Simulation summary

| crystal | case | theory | remark | result |
|---|---|---|---|---|
| the reaction CH2C* → CHC* + H* on Si-terminated hexagonal MoSi2(10-11) | - | rev-vdW-DF2 | this method missed its lab check | E_a from the adsorbed reactant 1.41 eV |
| bond scission of adsorbed CH₂C that gives CHC* and H* on ruthenium (101̄1) | - | r2SCAN+rVV10//rev-vdW-DF2 | the same calculation in rev-vdW-DF2 missed its lab check | E_a from the adsorbed reactant 0.37 eV |
| the reaction CH3CHC(O)CHCCC* → CH2CHC(O)CHCCC* + H* on Ir(211) | - | RPBE//rev-vdW-DF2 | - | E_a from the adsorbed reactant 0.75 eV |
| B2* → 2 B* on Al/Rh-terminated RhAl(110) | - | rev-vdW-DF2 | this method missed its lab check; the barrier may be too low, as DFT didn't follow the whole path | E_a from the adsorbed reactant 0.79 eV |
| the reaction ring-C6* → chain-C6* on Si-terminated NbSi2(10-12) | chain-C6: a chain of bare carbon atoms, ring-C6: a ring of bare carbon atoms | rev-vdW-DF2 | this method missed its lab check; the surface itself rearranges | E_a from the adsorbed reactant 0.48 eV |
| reaction Al(hfac)(CH3)* → Al(hfac)* + CH3* on Rh(111) | hfac: hexafluoroacetylacetonate | RPBE//rev-vdW-DF2 | - | E_a from the adsorbed reactant 0.77 eV |
| splitting of Al(CH₂CHCH₂)(N(CH₃)₂)* into Al(CH₂CHCH₂)* and N(CH₃)₂* on the Al/Co termination of CoAl(110) | - | r2SCAN+rVV10//rev-vdW-DF2 | the same calculation in rev-vdW-DF2 missed its lab check; the slab's lower magnetic state isn't used | E_a from the adsorbed reactant 0.94 eV |
| the reaction CH3C(O)CHC(O)CH2O* → CH3C(O)CHC(O)CHO* + H* on Cu(111) | - | RPBE//rev-vdW-DF2 | - | E_a from the adsorbed reactant 0.90 eV |
| Al(CH₃)₂F* → Al(CH₃)₂* + F* on the Al-terminated RuAl(100) surface | - | RPBE//rev-vdW-DF2 | - | E_a from the adsorbed reactant 0.90 eV; energy of the activated complex relative to the reactant in the gas phase -0.20 eV |
| the reaction SiClF2* → SiClF* + F* on Si-terminated tetragonal WSi2(112) | - | r2SCAN+rVV10//rev-vdW-DF2 | the same calculation in rev-vdW-DF2 missed its lab check; the surface itself rearranges | E_a from the adsorbed reactant 0.33 eV |
| reaction Mo(N(CH3)2)2(NH2)* → Mo(N(CH3)2)2(NH)* + H* on Mo/N-terminated β-Mo2N(001) | - | r2SCAN+rVV10//rev-vdW-DF2 | the same calculation in rev-vdW-DF2 missed its lab check | E_a from the adsorbed reactant 1.18 eV |
| fragmentation of surface-bound Al(N(CH₃)₂)Br₂ into AlBr₂ and N(CH₃)₂ adsorbates on the aluminum-terminated (110) facet of Al₃Ta | - | RPBE//rev-vdW-DF2 | - | E_a from the adsorbed reactant 1.02 eV; energy of the activated complex relative to the reactant in the gas phase -0.53 eV |
| surface decomposition of CHOH* to HCO* + H* on the Si termination of TiSi₂(111) in the C54 phase | - | r2SCAN+rVV10//rev-vdW-DF2 | the same calculation in rev-vdW-DF2 missed its lab check | E_a from the adsorbed reactant 0.62 eV |
| Ta(CH₃)₂NCl₂* → Ta(CH₃)NCl₂* + CH₃* on the N-terminated ε-TaN(101̄1) surface | - | RPBE//rev-vdW-DF2 | - | E_a from the adsorbed reactant 0.34 eV |
| SiHI₃* → SiHI₂* + I* on the Si-terminated TaSi₂(101̄2) surface | - | optB88-vdW//rev-vdW-DF2 | the same calculation in rev-vdW-DF2 missed its lab check | E_a from the adsorbed reactant 0.22 eV; energy of the activated complex relative to the reactant in the gas phase -0.55 eV |
| decomposition CH₃CH* → CH₂CH* + H* over Al-terminated γ-TiAl(110) | - | RPBE//rev-vdW-DF2 | - | E_a from the adsorbed reactant 1.21 eV |
| the reaction CH3CH* → CH2CH* + H* on Al/Ir-terminated IrAl(110) | - | r2SCAN+rVV10//rev-vdW-DF2 | the same calculation in rev-vdW-DF2 missed its lab check | E_a from the adsorbed reactant 0.44 eV |
| CH₃N(CH₂)CHCN(CH₂)CH₃* -> CH₃N(CH₂)CCHN(CH₂)CH₂* + H* on δ-Ni₂Si(100) with Ni termination, in the b < a < c setting | - | RPBE//rev-vdW-DF2 | the barrier may be too low, as DFT didn't follow the whole path | E_a from the adsorbed reactant 1.08 eV |
| reaction ZrBr3* → ZrBr2* + Br* on Si-terminated ZrSi2(021) (axes c < a < b) | - | optB88-vdW//rev-vdW-DF2 | the same calculation in rev-vdW-DF2 missed its lab check | E_a from the adsorbed reactant 0.69 eV |
| the reaction Al(CH3CH(CH2)CH3)2(Me-amd)* → Al(CH3CH(CH2)CH3)(Me-amd)* + CH3CH(CH2)CH3* on Al/Sc-terminated Al3Sc(111) | Me-amd: N,N'-dimethylacetamidinate | RPBE//rev-vdW-DF2 | the reactant is unbound in this method, so this means little | E_a from the adsorbed reactant 0.96 eV |
| the reaction SiI* → I* + Si* on Mo(110) precovered with 16.9 Si per nm² | 1.12 nm² cell | r2SCAN+rVV10//rev-vdW-DF2 | the same calculation in rev-vdW-DF2 missed its lab check on clean surfaces' barriers; the surface itself rearranges; the barrier may be too high, as the path starts above the reactants' lowest state; the saddle has no imaginary mode on a rigid slab | E_a from the adsorbed reactant 0.43 eV |
| the reaction Al(CH3CH(CH2)CH3)(EtCp)* → Al(EtCp)* + CH3CH(CH2)CH3* on Al/Ni-terminated NiAl(110) | - | RPBE//rev-vdW-DF2 | - | E_a from the adsorbed reactant 0.41 eV |
| reaction Ir(acac)3* → Ir(acac)2* + acac* on Si-terminated IrSi(011) (axes b < a < c) | acac: acetylacetonate | optB88-vdW//rev-vdW-DF2 | the same calculation in rev-vdW-DF2 missed its lab check; DFT didn't follow the whole path | E_a from the adsorbed reactant 1.26 eV; energy of the activated complex relative to the reactant in the gas phase -0.85 eV |
| formation of SiHCl₂* and H* from SiH₂Cl₂* on the Ni/Si-terminated NiSi(111) slab at an initial coverage of 2.6 Si* per nm² | cell cross-section 1.16 nm^2 | r2SCAN+rVV10//rev-vdW-DF2 | the same calculation in rev-vdW-DF2 missed its lab check on clean surfaces' barriers | E_a from the adsorbed reactant 0.30 eV; activation energy of the reverse reaction from the separately adsorbed products 1.14 eV; energy of the activated complex relative to the reactant in the gas phase -0.10 eV |